r2SCAN+rVV10 gives ZrHTeCl (R3m) a ΔEf of -1.3 eV/atom.
r2SCAN+rVV10 gives ordered K0.5Na1.5AuSb (Pm) a ΔEf of -0.5 eV/atom.
r2SCAN+rVV10 predicts that RhRuTe6 (P-1) has a ΔEf of -0.3 eV/atom.
r2SCAN predicts that Sr2NiZn3Ga4 (P-4m2) has a ΔEf of -0.4 eV/atom.
r2SCAN+rVV10 predicts that Ba3GeS5 (I4/mcm) has a ΔEf of -1.9 eV/atom.
r2SCAN gives KRaBiTeO6 (P4/nmm) a ΔEf of -1.8 eV/atom.
r2SCAN gives Y6AsP5 (C2/m) a ΔEf of -1.9 eV/atom.
r2SCAN gives half-Heusler MnPdSb a ΔEf of -0.5 eV/atom.